First-principles data

PBEsol gives the (0001) surface of Co (R-3m) (14.7 Å film) a density of states N(E) averaged over approximately EF ± 0.2 eV of 1.023 states/eV per atom and a largest local magnetic moment (spin contribution) of 1.912 μ_B.

r2SCAN+D4 predicts that the (0001) surface of Cu3Si (P63/mmc) (8.1 Å film) has a density of states N(E) averaged over approximately EF ± 0.2 eV of 0.263 states/eV per atom.